First-principles data

* Nb2Cs5S4Cl9 (space group Immm), electron carriers: r2SCAN with spin–orbit coupling (remark: The electrons are so heavy that they may hop rather than move in bands, which the calculation assumes) Seebeck coefficient (1e+18 cm⁻³ doping, 900 K) -739 μV K⁻¹, Seebeck coefficient (1e+19 cm⁻³ doping, 900 K) -540 μV K⁻¹, Seebeck coefficient (1e+20 cm⁻³ doping, 900 K) -340 μV K⁻¹, Seebeck coefficient (1e+21 cm⁻³ doping, 900 K) -125 μV K⁻¹
* Sr4GeTe5 (space group I4): r2SCAN+rVV10 and r2SCAN 16 component of the elastic stiffness tensor in Voigt notation -12.6 GPa
* Cd(OH)Cl (cadmium hydroxychloride) (space group P63mc): r2SCAN+rVV10 and r2SCAN most intense Raman peak 3704 cm^-1, percentage contribution of the strongest mode to the total integrated Raman intensity 39, Raman efficiency of the strongest peak 130 ×10⁻⁹ per cm per sr, Raman efficiency (total) 340 ×10⁻⁹ per cm per sr, directionally averaged high-frequency permittivity 3.40
* Ga2SrSe2S2 (space group Cccm), temperature: 600 K: r2SCAN+rVV10 median speed of heat-carrying phonons along the highest-κ direction 1.6 km/s, κ-weighted median phonon lifetime for transport along the most conductive direction 5.3 ps